First-principles data

Si(110) surface with every top-layer atom capped by a single H, recoil ejection of H from the surface, θ = 25° from the outward normal, φ random over open azimuths, highest atom H bound to the surface by 1 H-Si bond, 1.25 nm² cell, T = 0 K
functional: r2SCAN molecular dynamics
remark: not checked against measurements
outward kinetic energy of the emitted hydrogen atom far from the surface, estimated for a recoil of 3.763 eV: 0.00 eV
outward kinetic energy of the emitted hydrogen atom far from the surface, estimated for a recoil of 3.97 eV: 0.12 eV
outward kinetic energy of the emitted hydrogen atom far from the surface, estimated for a recoil of 4.28 eV: 0.33 eV
outward kinetic energy of the emitted hydrogen atom far from the surface, estimated for a recoil of 5.724 eV: 1.51 eV